DFT results

amorphous InZnO_x (In/Zn = 1/2), O atom (of a hydroxyl; neighbours Zn at 2.01 Å (which has 3 O), In at 2.12 Å (5 O), In at 2.62 Å (7 O); H at 0.993 Å; 0.99 Å from the defect) at an O vacancy holding two H (charge +2; as one H on metal and a hydroxyl; the missing O was bonded to 1 In and 3 Zn; nearest metals Zn at 1.9 Å, Zn at 2.0 Å, In at 2.2 Å, Zn at 2.2 Å and Zn at 2.8 Å) by LAK ΔSCF on r2SCAN geometries (remark: a learned potential made the glass; without the cell's charged background, about 0.2 eV higher per unit of positive charge) → O 1s BE shift vs. mean O BE of the defect-free film 1.49 eV
Pd_Co defect 3.0 Å beneath the Co/Si-terminated (100) surface of CoSi by r2SCAN+rVV10 on rescaled rev-vdW-DF2 geometries (remark: the same calculation in rev-vdW-DF2 missed its lab check on pure metals; the slab may have a lower magnetic state; the clean slab may be magnetic) → E_sub (Pd from Pd(s), Co to FM Co(s)) 0.55 eV
vitreous HfAl2O5, reaction Hf-O + NH3 → Hf-NH2 + H-O of one molecule with one Hf-O bond, lowest-lying among such bonds considered by r2SCAN+rVV10 (remark: barely checked against measurements; a learned potential made the glass; probably about 0.2 eV too low, to judge by coupled cluster on molecules; the search is unsure in glasses with a metal; the molecule may have easier ways to react; the attacked bond doesn't fully break; a higher saddle may lie on the way) → relative TS energy ΔE_TS (w.r.t. the gas-phase reactant and guest-free glass) -0.13 eV
reaction [Cu(C2H3O2)2(H2O)3] + C2H3O2⁻ ⇌ [Cu(C2H3O2)3(H2O)2]⁻ + H2O in aqueous solution, ligand, in any protonation state: acetate by PBE0-D3(BJ)/SMD//B3LYP-D4 with 12 explicit outer waters (remark: the same calculation in ωB97M-V/SMD missed its lab check; the method's mean absolute error on like measurements is 3.3 log units) → log stability constant (log₁₀ K) at 25 °C 2.3
ordered Mg0.25Zn0.75Se [#215], Pd dopant on a Mg site, ordered alloy by HSE06 → emission FWHM at room temperature for hole capture in charge state -1 0.31 eV
As dangling bond backed by one As atom, one Ga atom and one In atom near the Al2O3 interface with the As-terminated (001) face of In0.5Ga0.5As, 1.4 Å into the In0.5Ga0.5As from interface 2, the lower As-terminated (001) face of In0.5Ga0.5As against Al2O3, total charge 0, reaction: As-H + H2O → As-OH + H2 by RPBE (remark: one path at one site in one model; an end point may not be fully relaxed; may include a change elsewhere in the stack; not checked against measurements) → relative energy of the final state (zero = neutral passivated site alone + H2O gas) 0.98 eV
amorphous GaZnO_x (Ga/Zn = 1/1), Ga atom (with a share of the trapped electrons; neighbours O at 1.90, 1.91 and 1.91 Å; nearest metal Ga at 2.54 Å; 1.88 Å from the defect) at an O vacancy (charge 0; the missing O was bonded to 3 Ga; nearest metals Ga at 1.5 Å, Ga at 1.9 Å, Ga at 2.1 Å, Zn at 3.2 Å and Zn at 3.6 Å) by r2SCAN (remark: not checked against measurements; a learned potential made the glass; includes a lasting rearrangement of the glass; with the core hole its sign may differ) → Ga 1s XPS binding energy shift (initial-state approximation) referenced to the mean of all Ga sites in the defect-free film 0.01 eV, Ga 1s binding energy shift without final-state effects, relative to the same atom in the absence of the defect -0.33 eV
amorphous In-Ga-Zn oxide (In:Ga:Zn = 2:1:2), O atom (bonded to 3 In and 1 Ga; 3.28 Å from the defect) at an O vacancy holding one H (charge +1; as H on metal; the missing O was bonded to 3 In and 1 Zn; nearest metals In at 1.8 Å, Zn at 2.0 Å, In at 2.2 Å, Ga at 3.5 Å and Zn at 3.7 Å) by r2SCAN (remark: not checked against measurements; a learned potential made the glass; includes a lasting rearrangement of the glass; without the cell's charged background, about 0.2 eV higher per unit of positive charge; with the core hole its sign may differ) → O 1s XPS binding energy shift (initial-state approximation) referenced to the mean of all O sites in the defect-free film 0.35 eV, O 1s binding energy shift without final-state effects, relative to the same atom in the absence of the defect 0.21 eV
rutile GeO2 [#136], complex formed by a N dopant on an O site and a F dopant on an O site, charge +1, spin 1/2, about C2v symmetry, nucleus: N with 3 Ge at 1.89 to 1.97 Å, part of the defect and with the most spin by DD-PBE0 on HSE06 geometries → ¹⁴N isotropic hyperfine coupling constant 35.5 MHz, ¹⁴N anisotropic hyperfine constant b (A∥ = a + 2b) 42.7 MHz, ¹⁴N nuclear quadrupole coupling constant 3.52 MHz, ∫(ρ↑ − ρ↓) dV over the atom's Voronoi cell 0.895 electrons
vitreous Si4O5N2, reaction Si-N + HCl → Si-Cl + H-N of one molecule with one Si-N bond, one representative bond, length 1.73 Å, reacting Si center with 2 O and 2 N neighbors, departing N with 3 Si at 107° and 129° relative to the bond by r2SCAN on r2SCAN+rVV10 geometries (remark: the same calculation in r2SCAN+rVV10 missed its lab check on reaction energies; a learned potential made the glass; the attacked bond doesn't fully break) → product-state energy with the free molecule plus empty glass as the zero of energy (negative = more stable) 1.43 eV
rutile SnO2 with 1.6 substitutions per nm² (2 F for one O) on its originally clean (110) facet, 1.29 nm² supercell by r2SCAN+rVV10 (remark: sensitive to the slab's thickness) → mean Bader charge of added F bonded to 2 Sn -0.74 e, mean F-Sn bond length for added fluorine bonded to 2 Sn 2.100 Å
amorphous In-Ga-Zn oxide (In:Ga:Zn = 3:1:1), Ga atom (bonded to 4 O; 3.60 Å from the defect) at an O vacancy holding one H (charge +1; as H on metal; the missing O was bonded to 2 In and 2 Zn; nearest metals Zn at 1.7 Å, Zn at 1.8 Å, In at 2.5 Å, In at 2.7 Å and Zn at 3.6 Å) by r2SCAN (remark: not checked against measurements; a learned potential made the glass; without the cell's charged background, about 0.2 eV higher per unit of positive charge; with the core hole its sign may differ) → Ga 1s XPS binding energy shift (initial-state approximation) referenced to the mean of all Ga sites in the defect-free film 0.20 eV, Ga 1s binding energy shift without final-state effects, relative to the same atom in the absence of the defect -0.01 eV